monoclinic GeSiO4 in #5, uniaxial [001] strain of +4.5%, laterally clamped
functional: DFT (r2SCAN)
effective mass of electrons: 0.60 m₀

orthorhombic CdZn3S2Se2 in #35
functional: DFT (PBE)
effective mass of electrons: 0.12 m₀

ZrSn2S3Se3, sheet
functional: DFT (PBEsol)
effective mass of electrons: 0.38 m₀

monoclinic Cs3GaP2 in #15
functional: WC
effective mass of electrons: 0.33 m₀